Computed values

A substitutional tin impurity at the selenium site (Sn_Se) in zinc-blende ZnSe [F4̄3m] was studied in HSE06, where its closest tin–selenium distance, charge state +4 equals 2.74 Å, its magnitude of the Sn displacement from its lattice site for defect charge +4 equals 1.73 Å, its closest tin–selenium distance, charge state +3 equals 2.80 Å, its magnitude of the Sn displacement from its lattice site for defect charge +3 equals 1.26 Å, its closest tin–zinc distance, charge state +1 equals 2.56 Å and its magnitude of the Sn displacement from its lattice site for defect charge +1 equals 0.29 Å.